PBE0-D3(BJ)//ωB97X-D3(BJ) run on gas-phase dissociation RhCp(SMe2) → RhCp + Me2S (remark: not checked against measurements; a ground state's spin is unsure) finished: bond dissociation energy at 0 K = 1.37 eV
RPBE on r²SCAN+rVV10 geometries run on one Al atom on free-standing graphene with a divacancy whose 4 rim atoms are replaced by O (remark: not checked against measurements) finished: barrier to pass through the sheet from its deepest site = 1.48 eV
HSE06 on r²SCAN geometries run on amorphous In-Ga oxide (In:Ga = 3:1), In atom (neighbours O at 2.07, 2.16, 2.18, 2.31 and 2.37 Å; nearest metal In at 3.23 Å; 2.38 Å from the defect) at an O vacancy (charge +1; the missing O was bonded to 4 In; nearest metals In at 2.2 Å, In at 2.3 Å, In at 2.3 Å, In at 2.4 Å and In at 3.6 Å) (remark: a learned potential made the glass; it may ionize in a larger cell; this form is never the stable one in HSE06) finished: net s spin on the atom (in its PAW sphere) = 0.014 electrons, net p spin on the atom (in its PAW sphere) = 0.008 electrons, net d spin on the atom (in its PAW sphere) = 0.005 electrons
r²SCAN run on In-doped 3C-SiC (F-43m) with 3.12% of the C sites substituted (1.5×10²¹ cm⁻³), periodic neutral impurities, r2SCAN lattice of the undoped host, spin-orbit coupling neglected (remark: not checked against measurements) finished: calculated mean energy of the minority-spin In p level in the gap (above the valence band edge) = 1.78 eV, calculated bottom of the minority-spin In p level in the gap (above the valence band edge) = 1.41 eV, calculated top of the minority-spin In p level in the gap (above the valence band edge) = 2.08 eV, filling of the minority-spin In p level in the gap = 66 %, share on In of the minority-spin In p level in the gap = 31 %
B3LYP-D4/C-PCM run on initial intermediate in aqueous-phase Ga–P bond breaking by HF in the Ga(OH)₂(H₂O)–PH₂ cluster model of GaP, 2 further explicit waters, etchant at 1 mol/L, a path on which the metal first binds the new group; at this point: with the bond whole and a new group other than water on the metal finished: Ga-P distance (bond to the leaving group) = 2.325 Å, Ga-F distance (new bond) = 1.858 Å, angle between the new bond and the bond to the leaving group = 114 degrees
GGA-PBEsol run on dysprosium-doped wurtzite AlN (33.3% of cation sites), zero pressure, single Al₃₂Dy₁₆N₄₈ SQS realization, lowest switching path found with all atoms free to move independently, 48 f.u. (remark: not checked against measurements) finished: switching barrier = 34.0 meV per formula unit
scalar-relativistic r²SCAN run on an isolated pair of neutral C and Xe atoms, lowest electronic state found, relative to the separate atoms (remark: not checked against measurements) finished: interaction energy (0.15 Å apart) = 10569.6 eV, interaction energy (0.2 Å apart) = 6125.3 eV, interaction energy (0.25 Å apart) = 3799.4 eV, interaction energy (0.3 Å apart) = 2505.3 eV, interaction energy (0.35 Å apart) = 1748.4 eV, interaction energy (0.4 Å apart) = 1270.8 eV
r²SCAN ΔSCF on r²SCAN+rVV10 geometries run on bare amorphous InGaZnO4, surface Zn atom (bonded to 3 O, and to O of the adsorbate; 1.6 Å below the adsorbate-free surface's top heavy atom) beside reacted hexafluoroacetylacetone (enol) (split into C5HF6O2 (on In and Zn) and H (on O)), coverage 0.86 per nm² (remark: its lab check passed, but had no case like this; one small patch, and a learned potential made the glass; its calibration, in a metal, may not carry over; other products may be lower) finished: core-level Zn 2p3/2 binding energy (from the vacuum level of the adsorbate-free surface, calibrated to one measured line) = 1027.53 eV
GGA-PBEsol run on La/Nb co-substituted HfO₂ (monoclinic, P21/c) with cation fractions of 6.25% and 6.25%, respectively, epitaxial constraint: polar phase (001), biaxial strain +2%, orientation of lowest energy for this phase, 1 SQS, Hf₂₈La₂Nb₂O₆₄ (remark: not checked against measurements) finished: calculated band gap (counting any defect levels) = 3.00 eV
harmonic transition-state theory on rev-vdW-DF2 run on the reaction SiH2Br2* → SiHBr2* + H* on Si-terminated hexagonal MoSi2(10-11) (remark: this method missed its lab check on barriers; the surface itself rearranges; the saddle is mainly another motion than the bond's breaking; further bonds break past the saddle) finished: log10 of the backward rate constant in s⁻¹ (300 °C, per site at unit coverages) = 2.3
optB88-vdW//rev-vdW-DF2 run on CCHCHCHCHCO adsorbed on the Rh(111) surface (remark: the same calculation in rev-vdW-DF2 missed its lab check) finished: formation energy (against CH4(g), H2O(g) and H2(g)) = 5.69 eV
PBEsol + Boltzmann transport with a constant relaxation time run on Li₁₃Sn₅ (P3̄m1), r2SCAN-optimized geometry (remark: the same calculation in r2SCAN missed its lab check on Hall coefficients for a constant mean free path; so anisotropic that a polycrystal's value can lie far from the mean) finished: ordinary weak-field Hall coefficient at 295 K (negative if electron-like) (field along a) = 3.92 ×10⁻¹⁰ m³/C, ordinary weak-field Hall coefficient at 295 K (negative if electron-like) (field along c) = 2.65 ×10⁻¹⁰ m³/C, ordinary weak-field Hall coefficient at 295 K (negative if electron-like) (averaged over directions) = 3.50 ×10⁻¹⁰ m³/C
LAK on r²SCAN geometries run on amorphous gallium zinc oxide with an atomic Ga:Zn ratio of 1:1, O atom (neighbours Ga at 1.85 Å (which has 4 O), Zn at 1.87 Å (4 O), Zn at 1.94 Å (4 O); 2.51 Å from the defect) at interstitial H (charge 0; as H on metal; nearest metals Zn at 1.8 Å, Zn at 1.9 Å, Zn at 3.0 Å, Ga at 3.2 Å and Zn at 3.3 Å) (remark: a learned potential made the glass; the structure isn't a minimum in HSE06; this form is never the stable one in HSE06) finished: net s spin on the atom (in its PAW sphere) = 0.004 electrons, net p spin on the atom (in its PAW sphere) = 0.106 electrons
r²SCAN+rVV10 run on WCl₆ adsorbed at the bare (0001) face of α-Al₂O₃, coverage 0.73 per nm², reacted: split into WOCl5 (with O from the surface, on Al) and Cl (on Al), 1 W-Cl bond opened (remark: not checked against measurements; other products may be lower) finished: reactive adsorption energy from the gas (negative if exothermic) = -3.22 eV
RPBE//r²SCAN+rVV10 run on HfF₄ in its bulk form (C2/c), etch reaction HfF4(s) + 2 pyridine(g) → HfF4(py)2(g) (py = pyridine) (remark: only r2SCAN+rVV10 has a lab check's verdict) finished: overall reaction energy per atom removed = -0.69 eV
rev-vdW-DF2 run on Mo_n (n = 3) on bare rutile-phase TiO₂(110), unreacted adsorbed state (remark: the same calculation in r2SCAN+rVV10 missed its lab check; depends on the slab's thickness) finished: energy of the heaped or upright form less the flat-lying form = -0.19 eV
ωB97M-V/SMD//B3LYP-D4 with 12 explicit outer waters run on [Si(C₂H₃NO₂)(OH)₃]⁻ in aqueous solution, trigonal bipyramidal, singlet, ligand bound by 1 O on N and 1 carbonyl O; ligand, in any protonation state: acetohydroxamate finished: total intrinsic atomic orbital charge on the outer waters = -0.35 e
LDA run on polar orthorhombic (Pca21) Hf0.5Zr0.5O2 with Ge on 6.25% of the cation sites and uncompensated vacancies on 1.56% of the O sites, stress-free, one quasi-random Hf15Zr15Ge2O63 cell (remark: not checked against measurements) finished: lattice constant a = 5.209 Å, lattice constant b = 4.982 Å, lattice constant c = 5.018 Å
GGA-PBEsol run on monoclinic (P21/c) HfO2 with Mg on 3.12% of the cation sites and compensating vacancies on 1.56% of the O sites, stress-free, one quasi-random Hf31MgO63 cell (remark: not checked against measurements) finished: mean optical permittivity = 4.87
r²SCAN ΔSCF run on TaN(001)/a-Al₂O₃/TaN(001) stack, N atom (bonded to 6 Ta at 2.20 to 2.27 Å; 4.4 Å into the electrode from the electrode's outer plane) in a stack (remark: atoms' shifts narrowly missed their lab check; one small model of the interface; the stack has a lower, rebuilt form) finished: core-level N 1s binding energy (from the Fermi level, calibrated to one measured line) = 398.01 eV, core-level N 1s binding-energy shift (relative to the mean line inside the electrode) = 0.01 eV
r²SCAN+rVV10//rev-vdW-DF2 run on the reaction CFCOH* → CFCO* + H* on Cu(111) (remark: not checked against measurements) finished: reaction energy (each species adsorbed separately) = 0.35 eV
one-shot HSE06 on r²SCAN+rVV10 orbitals and geometries run on free-standing HfO₂ slab (parent phase: tetragonal P42/nmc, orientation: (101), cation layers: 5), indexed using lattice parameters 3.6, 3.6 and 5.2 Å, applied biaxial strain of +3%, nothing adsorbed, symmetry-restricted geometry (remark: this method missed its lab check; keeps its phase only while its symmetry is held; the k-mesh can miss a band edge) finished: ionisation energy (from the bulk band edge, mean of both faces) = 8.14 eV
transition-state theory on r²SCAN+rVV10 run on AlN(0001) surface terminated by NH₂ on three quarters of the top Al and by NH₃ on the remaining quarter, reaction N-H* + MoCl5 → N-MoCl4* + HCl, 1.00 nm² slab cell, gas phase at 10 Pa (remark: this method missed its lab check on sticking probabilities; a lower path may exist; a proton moves first, over the path's highest saddle; other bonds change too; the polar slab has an unscreened field) finished: log10 of the reverse rate constant in s⁻¹ (250 °C) = -3.0, log10 of the reaction probability per collision (250 °C) = -3.2
transition-state theory on r²SCAN+rVV10 run on amorphous Si₃N₄ with 4.3×10¹⁴ cm⁻² NH₂ and 4.3×10¹⁴ cm⁻² NH, reaction N-H* + Ta(NtBu)(NMe2)3 → N-Ta(NtBu)(NMe2)2* + HNMe2 (Ta(NtBu)(NMe2)3 = (tert-butylimido)tris(dimethylamido)tantalum), 1.16 nm² slab cell, gas phase at 10 Pa (remark: this method missed its lab check on sticking probabilities; crowded by its periodic images; its edge-sharing tetrahedra may be unusually reactive; one patch of a glass that a learned potential made; the slab has a lower form) finished: Arrhenius activation energy of the reaction from the adsorbed state (250 °C) = 0.45 eV, log10 of the prefactor of the reaction from the adsorbed state in s⁻¹ (250 °C) = 11.1, log10 of the rate constant of the reaction from the adsorbed state in s⁻¹ (250 °C) = 6.7, log10 of the reverse rate constant in s⁻¹ (250 °C) = 6.8, log10 of the reaction probability per collision (250 °C) = -2.5